Simulation summary

LAK on r2SCAN geometries run on a-InGaZnO (In:Ga:Zn = 1:3:2), O atom (bonded to 2 Ga and 1 Zn; 3.56 Å from the defect) at an O vacancy holding one H (charge +1; as H on metal; the missing O was bonded to 3 Ga; nearest metals Ga at 1.8 Å, Ga at 1.8 Å, Ga at 3.3 Å, Ga at 3.4 Å and Ga at 3.4 Å) (remark: such values missed their lab check; a learned potential made the glass) finished: quadrupole coupling C_Q of ¹⁷O = 3.81 MHz
HSE06 run on wurtzite GaN, F_N–Mn_Ga complex, charge +1, spin 5/2, about Cs symmetry, nucleus: Ga with 4 N at 1.92 to 1.96 Å, 3.12 Å from the atom with the most spin, mean of 2 alike (remark: the isotropic part lacks core polarization) finished: principal ⁶⁹Ga hyperfine value (smallest in size) = 6.58 MHz, principal ⁶⁹Ga hyperfine value (middle in size) = 7.35 MHz, principal ⁶⁹Ga hyperfine value (largest in size) = 8.94 MHz
PBE0-D3(BJ)//ωB97X-D3(BJ) run on product complex of the gas-phase abstraction Ru(C2H5)Cp(CO)2 + F → Ru(CH3CH)Cp(CO)2 + HF, multiplicity: doublet (remark: not checked against measurements) finished: enthalpy at 298 K relative to the separated reactants = -201.3 kJ/mol
r2SCAN on HSE06 geometries run on 4H-SiC, Ga replacing Si neighboring vanadium replacing Si, 4H, charge state -1, S = 1/2, hexagonal and quasi-cubic Si sites, approximately Cs symmetry finished: net spin on all the C atoms = -0.06 electrons, net spin on all the Ga atoms = 0.00 electrons, net spin on all the Si atoms = 0.08 electrons, net spin on all the V atoms = 0.98 electrons
HSE06 on r2SCAN+rVV10 geometries run on wurtzite AlN with Be on 12.5% of the cation sites and Hf on 12.5% of the cation sites, stress-free, one quasi-random Al36Be6Hf6N48 cell, uniform polarization reversal through the layered hexagonal structure (remark: not checked against measurements) finished: switching barrier = 165.5 meV per formula unit
LAK on r2SCAN geometries run on GaP:S (F-43m, N_S = 7.7×10²⁰ cm⁻³, 3.12% of P sites), non-SOC calculation, ordered array of neutral impurities, host at its undoped r2SCAN lattice constants (remark: the same calculation in HSE06 missed its lab check) finished: calculated change in the band gap on doping (between the host-like band edges) = 0.009 eV
PBEsol on HSE06 geometries run on m-ZrO2, C_O–C_O complex, charge -1, spin 1/2, on the O site with 4 Zr at a mean 2.21 Å and the O site with 3 Zr at a mean 2.09 Å, about C1 symmetry, nucleus: Zr with 6 O at 2.08 to 2.29 Å and 1 C at 2.38 Å, 3.72 Å from the atom with the most spin (remark: hardly checked against measurements for such a metal; this charge is never the stable one; the orbital term is left out, and may be large; the isotropic part lacks core polarization) finished: axial ⁹¹Zr hyperfine coupling b (A∥ = a + 2b) = -5.11 MHz
PBEsol ΔSCF on r2SCAN+rVV10 geometries run on a-Al2O3 (7.2 OH/nm²), N atom (in C12H33N4Zr; bonded to H, 2 C and Zr; donating an H bond to O) of reacted Zr(NEtMe)4 (turned into C12H33N4Zr (with H from the slab, on O)), adsorption density 0.45 nm⁻² (remark: not checked against measurements; one small patch, and a learned potential made the glass; the surface is metastable, as it has a lower form; other products may be lower) finished: core-level N 1s binding-energy shift (relative to N bonded to 2 C and Zr in gaseous Zr(NEtMe)4) = 1.82 eV
HSE06 run on cubic C (space group #227), Be_C–Vac_C complex, charge -3, spin 1/2, about Cs symmetry, nucleus: C with 3 C at 1.49 to 1.52 Å, with the most spin, mean of 2 alike finished: principal ¹³C hyperfine value (smallest in size) = 171 MHz, principal ¹³C hyperfine value (middle in size) = 172 MHz, principal ¹³C hyperfine value (largest in size) = 283 MHz, core-polarization part of the isotropic ¹³C hyperfine coupling = -40.9 MHz
LAK on r2SCAN geometries run on amorphous Ga-Zn oxide (Ga:Zn = 1:5), O atom (of a hydroxyl; neighbours Ga at 1.93 Å (which has 4 O), Zn at 2.07 Å (4 O), Zn at 2.31 Å (5 O); H at 0.969 Å; 0.97 Å from the defect) at interstitial H (charge +1; as a hydroxyl; nearest metals Ga at 2.5 Å, Zn at 2.6 Å, Zn at 2.9 Å, Zn at 2.9 Å and Zn at 3.0 Å) (remark: such values missed their lab check; a learned potential made the glass) finished: quadrupole coupling C_Q of ¹⁷O = -7.03 MHz, field-gradient asymmetry η = 0.46
RPBE//r2SCAN+rVV10 run on 2×1 dimer-reconstructed (100) face of Si0.5Ge0.5, with one Cl bonded to each dimer atom, once it has adsorbed 13.1 × 10¹⁴ O cm⁻², removal of one surface atom as GeO(g), in-plane supercell area: 1.23 nm2 (remark: not checked against measurements; a rebuilt layer, which a real surface needn't reach; an upper bound; one random arrangement of the alloy) finished: removal energy (at the easiest site found, with any ligands taken from the surface) = 1.75 eV
r2SCAN+rVV10//rev-vdW-DF2 run on reaction Ir(EtCp)(chd)* → Ir(EtCp)* + chd* on Ir(211) precovered with 7.7 CO per nm², 1.82 nm² cell, chd: 1,3-cyclohexadiene (remark: the same calculation in rev-vdW-DF2 missed its lab check on clean surfaces' barriers; the barrier may be far too high, as the path may not begin at the reactant's lowest pose; the saddle has no imaginary mode on a rigid slab; the clean surface's value is doubtful) finished: energy of the transition state less that on the clean surface, both relative to the gas = 3.43 eV
LAK on r2SCAN geometries run on GaAlAs2 (P-4m2) with S on 3.12% of the As sites (6.8×10²⁰ cm⁻³), ordered alloy, periodic array of neutral dopants, at the undoped r2SCAN lattice, no spin-orbit coupling (remark: the same calculation in HSE06 missed its lab check) finished: optical effective mass along c (undoped host with as many electrons in rigid bands) = 0.395 m_e, optical effective mass perpendicular to c (undoped host with as many electrons in rigid bands) = 0.337 m_e
r2SCAN run on diffusion of the pair of substitutional Ta and a vacancy on Si sites along the (114)[1-10] symmetric tilt grain boundary in C11b MoSi2 (remark: not checked against measurements) finished: migration barrier (along [22-1]) = 5.30 eV
rev-vdW-DF2 run on (2×1)-reconstructed Si(100) surface with each dimer atom capped by a single H, band of the Mo-Cl stretch of Cl bonded to Mo (one mode per cell) at the reacting site after the step Si-H* + MoOCl4 → Si-MoOCl3* + HCl, slab model with a cell area of 1.2 nm² (remark: the product may have lower forms) finished: mean length of the stretching bonds = 2.293 Å
PBEsol run on α-cristobalite SiO2(101) surface with 4.9 single silanol groups per nm², band of the bend of OH bonded to Si (the higher in wavenumber of 2 such; one mode per cell) at the reacting site after the step O-H* + SiMe3(OEt) → O-SiMe2(OEt)* + CH4, slab model with a cell area of 1.6 nm² (remark: not checked against measurements; the product may have lower forms) finished: infrared intensity (per cell, field normal to the surface) = 4.5 km/mol
rev-vdW-DF2 run on Fe_5 cluster supported on a WS2 monolayer, unreacted adsorbed state (remark: the same calculation in r2SCAN+rVV10 missed its lab check; the flat form isn't level) finished: energy of the heaped or upright form less the flat-lying form = -0.98 eV
HSE06 run on tetragonal HfSiO4 (space group #141), P_Si–Y_Hf complex, charge +1, spin 1/2, about Cs symmetry, nucleus: O with 1 Si at 1.63 Å and 2 Hf at 2.13 to 2.26 Å, 2.7 Å from the atom with the most spin, mean of 2 alike finished: isotropic ¹⁷O hyperfine coupling a = -5.19 MHz, axial ¹⁷O hyperfine coupling b (A∥ = a + 2b) = -7.53 MHz, quadrupole coupling eQVzz/h of ¹⁷O = -2.52 MHz, field-gradient asymmetry η = 0.76, net spin on the atom (in its Voronoi cell) = 0.042 electrons, net s spin on the atom (in its PAW sphere) = 0.001 electrons
harmonic transition-state theory on optB88-vdW//rev-vdW-DF2 run on dissociation of adsorbed CH3CH(CH3)NH into CH3CH(CH3)N* and H* on Al-terminated Ni2Al3(10-11) (remark: the same calculation in rev-vdW-DF2 missed its lab check on barriers) finished: log10 of the forward rate constant in s⁻¹ (200 °C) = -0.8, log10 of the forward rate constant in s⁻¹ (300 °C) = 1.7, log10 of the forward rate constant in s⁻¹ (400 °C) = 3.4, log10 of the backward rate constant in s⁻¹ (300 °C, per site at unit coverages) = -0.7
optB88-vdW on rev-vdW-DF2 geometries run on bare Co(0001), ordered monolayer of the carboxylic acid C11H5F17O2 (R-COOH → RCOO* + ½ H2, R = 1H,1H,2H,2H-perfluorodecyl), 3.17 molecules per nm², 1 per cell (remark: not checked against measurements) finished: reaction energy per molecule (from the uncoated surface and the gas, negative if favourable) = -2.21 eV
LAK ΔSCF on r2SCAN geometries run on a-InGaZnO (In:Ga:Zn = 2:3:1), O atom (neighbours Ga at 1.91 Å (which has 4 O), In at 2.10 Å (5 O), In at 2.17 Å (6 O), Zn at 2.19 Å (5 O); 2.64 Å from the defect) at an O vacancy holding one H (charge -1; as H on metal; the missing O was bonded to 1 In, 2 Ga and 1 Zn; nearest metals Ga at 1.6 Å, Ga at 1.8 Å, Zn at 2.5 Å, In at 2.8 Å and Ga at 3.3 Å) (remark: not checked against measurements; a learned potential made the glass; metals trap two of the electrons, and in HSE06 such forms are almost never as stable as charge +1; without the cell's charged background, about 0.2 eV higher per unit of positive charge) finished: core-level O 1s binding-energy shift (relative to its element's mean in the defect-free film) = -0.96 eV
HSE06 run on near-interface carbon interstitial in SiO2/4H-SiC(11-20), 1.3 Å into the amorphous SiO2 from interface 2, bonded to 1 C + 1 H + 1 O + 1 Si at charge +2, bonded to 1 O + 2 Si at charge -2 (remark: one site in one model; one charge is only metastable; includes a wider rearrangement of the stack; the defect moves or rebonds away from this site; this method missed its lab check) finished: transition level above valence band of 4H-SiC (0/-1) = 4.46 eV, transition level below conduction band of 4H-SiC (0/-1) = -1.32 eV, transition level above valence band of amorphous SiO2 (0/-1) = 6.59 eV, transition level below conduction band of amorphous SiO2 (0/-1) = 0.88 eV, transition level above valence band of 4H-SiC (0/-2) = 4.14 eV, transition level below conduction band of 4H-SiC (0/-2) = -1.01 eV
r2SCAN on r2SCAN+rVV10 geometries run on bare Cu(100) surface, surface Cu atom (bonded to 8 Cu, and to Cl of the adsorbate; 0.1 Å above the adsorbate-free surface's top heavy atom; one of 4 alike) beside adsorbed atomic Cl, adsorption density 0.99 nm⁻² finished: Bader charge of Cu (ground state) = 0.13 e, Bader charge of Cu (with the core hole, counting its charge) = 0.60 e
DD-RSH-CAM run on tetragonal GaAlSb2 (space group #115), Ge_Ga defect, chemically ordered alloy (remark: this method missed its lab check) finished: highest stable charge = 1 e, lowest stable charge = 0.00 e
HSE06-D3(BJ)//r2SCAN+rVV10 run on Ge(100)-(2×1), with one H on each dimer atom, etch step (*Ge)2(*GeH)Ge(OH) + HF(g) → (*Ge)2GeF(OH) + *GeH2 (HF breaking the Ge-Ge dimer bond), 1.28 nm² cell (remark: not checked against measurements) finished: adsorption energy before reaction (negative if bound) = -0.60 eV, reaction energy (from the separated reactants to the product) = -0.50 eV
rev-vdW-DF2 run on the reaction Ru(Me-amd)2(CO)2* → Ru(Me-amd)(CO)2* + Me-amd* on Ru(10-15) precovered with 23.6 B per nm², 1.69 nm² cell, Me-amd: N,N'-dimethylacetamidinate (remark: the search may have missed a lower arrangement of the layer; the barrier may be too low, as DFT didn't follow the whole path) finished: Ru-N distance in the transition state (breaking bond) = 3.21 Å, magnitude of the transition state's imaginary frequency (rigid slab) = 43 cm-1, net Bader charge on the adsorbate in the transition state = -1.46 e, zero-point correction to the forward barrier = -0.06 eV
PBE0-D3(BJ)//ωB97X-D3(BJ) run on gas-phase protolysis of the aluminum complex Al(CH3CH(CH3)O)(CH3)2 by HI to give Al(CH3CH(CH3)O)(CH3)I + CH4 finished: reaction enthalpy at 298 K = -159.1 kJ/mol
rev-vdW-DF2//r2SCAN+rVV10 run on Fe(110) with an adatom, reaction Fe* + 2 HCl(g) + pyridine(g) → FeCl2(py)(g) + H2(g) (py = pyridine) at the added Fe atom (originally bonded to 4 Fe), 1.44 nm² cell (remark: not checked against measurements) finished: overall reaction energy per atom removed = -1.17 eV
rev-vdW-DF2 run on reaction Ru(EtCp)2* → Ru(EtCp)* + (EtCp)* on Al-terminated RuAl(100) precovered with 4.3 C2H5 per nm², periodic surface cell of 1.61 square nanometres (remark: the saddle has no imaginary mode on a rigid slab; DFT didn't follow the whole path) finished: Ru-C distance in the transition state (breaking bond) = 3.14 Å, net Bader charge on the adsorbate in the transition state = -0.27 e, zero-point correction to the forward barrier = -0.06 eV
RPBE//r2SCAN+rVV10 run on SrO-terminated tetragonal SrTiO3(001), initially bare, with 7.4 O per nm² each replaced by 2 F, removal of one surface atom as TiF4(g), in-plane supercell area: 1.21 nm2 (remark: not checked against measurements; a rebuilt layer, which a real surface needn't reach; an upper bound) finished: removal energy (at the easiest site found, with any ligands taken from the surface) = 3.61 eV
harmonic transition-state theory on r2SCAN+rVV10//rev-vdW-DF2 run on WCl6* → WCl5* + Cl* on the Si-terminated tetragonal WSi2(112) surface with 3.2 N(CH3)2/nm² preadsorbed, periodic surface cell of 1.24 square nanometres (remark: the same calculation in rev-vdW-DF2 missed its lab check on clean surfaces' barriers; any barrier to entering the layer is left out; may be too fast, as any rise to the separated fragments isn't counted) finished: log10 of the reaction probability per collision from the gas (300 °C, if the layer doesn't block it) = 0.0
rev-vdW-DF2 run on amorphous InGaZnO4 with a surface OH density of 6.9 nm⁻², band of the O-H stretch of OH bonded to Ga and In (one mode per cell) at the reacting site before the step O-H* + O-AlMe2* → (O)2AlMe* + CH4 (earlier: AlMe3 monomer binds at O-H and loses Me as CH4), slab model with a cell area of 1.2 nm² (remark: not checked against measurements; one small patch, and a learned potential made the glass) finished: infrared intensity (per cell, field normal to the surface) = 22 km/mol